| crystal | case | theory | remark | lowest activation energy for one-step transfer of H from metal to oxygen forming OH, charge +1 [eV] | lowest single-jump barrier, M–H → M′–H, charge +1 [eV] |
|---|---|---|---|---|---|
| H_O in low-density a-InGaZnO₄ (5.24 g/cm³) | per-site values, averaged | DD-PBE0 | a learned potential made the glass; not checked against measurements | 1.44 | 1.33 |